Simulation summary

| formula | case | functional | remark | result |
|---|---|---|---|---|
| gas-phase oxidative addition Rh(acac)(cod) + NH3 → RhH(acac)(NH2)(cod) | acac: acetylacetonate, cod: 1,5-cyclooctadiene | ωB97X-D3(BJ) | a species has a lower, rearranged form | N-H distance (broken bond, in the product) 2.39 Å; N-H Mayer bond order (broken bond, in the product) 0.03; Rh-N distance (new bond in the product) 2.01 Å; Rh-N Mayer bond order (new bond in the product) 0.95; Rh-H distance (new bond in the product) 1.52 Å; Rh-H Mayer bond order (new bond in the product) 0.85 |
| bimolecular oxidative-addition reaction between Ru(CO)3(g) and NH3(g) producing RuH(NH2)(CO)3(g) | - | ωB97X-D3(BJ) | - | N-H distance (broken bond, in the product) 3.07 Å; N-H Mayer bond order (broken bond, in the product) 0.00; Ru-N distance (new bond in the product) 1.96 Å; Ru-N Mayer bond order (new bond in the product) 0.94; Ru-H distance (new bond in the product) 1.57 Å; Ru-H Mayer bond order (new bond in the product) 0.90 |
| the gas-phase oxidative addition RhCl(CO)2 + NH3 → RhH(NH2)Cl(CO)2 | - | ωB97X-D3(BJ) | - | N-H distance (broken bond, in the product) 2.75 Å; N-H Mayer bond order (broken bond, in the product) 0.04; Rh-N distance (new bond in the product) 1.93 Å; Rh-N Mayer bond order (new bond in the product) 1.00; Rh-H distance (new bond in the product) 1.51 Å; Rh-H Mayer bond order (new bond in the product) 0.91 |
| reactant complex of the gas-phase oxidative addition Rh(MeCp) + NH3 → RhH(MeCp)(NH2) | spin triplet | ωB97X-D3(BJ) | - | N-H distance (bond that the reaction breaks) 1.01 Å; N-H Mayer bond order (bond that the reaction breaks) 0.98; Rh-N distance (bond that the reaction forms) 2.19 Å; Rh-N Mayer bond order (bond that the reaction forms) 0.34; Rh-H distance (bond that the reaction forms) 2.70 Å; Rh-H Mayer bond order (bond that the reaction forms) 0.00 |